compound & space group & functional & θ$_{D}$ from elastic constants [K] & experiment \\
\hline
orthorhombic ordered Ga$_{0.5}$Al$_{0.5}$Sb & Pmm2, no. 25 & PET-OMAD-S (machine-learned potential) & 256.4 & - \\
cubic InRh$_{2}$Co & Fm-3m, no. 225 & GGA-PBEsol & 292.6 & - \\
triclinic SnB$_{2}$ZrS$_{3}$O$_{3}$ & P1, no. 1 & PBE0-1/3 & 301.9 & - \\
CaWO4 & P2/c & GGA-PBEsol & 336.0 & CaWO4 (tetragonal, I41/a): Debye temperature = 349.5 K (293 K, from elastic constants, Hill average of measured adiabatic single-crystal elastic constants) \\
monoclinic Bi$_{3}$AuNi & P2$_{1}$/m, no. 11 & GGA-PBEsol & 142.4 & - \\
TiCuAl2 & P4mm & r²SCAN & 462.3 & - \\
orthorhombic HfSc$_{2}$N$_{3}$ & Immm, no. 71 & GGA-PBEsol & 716.7 & - \\
trigonal Ca$_{2}$SrSe$_{3}$ & P-3m1, no. 164 & GGA-PBEsol & 307.1 & - \\
orthorhombic V$_{4}$WTa & Cmmm, no. 65 & r²SCAN & 276.9 & - \\
orthorhombic AgCo$_{3}$La$_{2}$Si$_{4}$ & C222, no. 21 & SevenNet-0 (machine-learned potential) & 299.8 & - \\
monoclinic MgCa$_{2}$TeO$_{6}$ & C2/m, no. 12 & GGA-PBEsol & 559.1 & - \\
tetragonal Ga$_{2}$AgLiS$_{4}$ & I-42m, no. 121 & GGA-PBEsol & 295.9 & - \\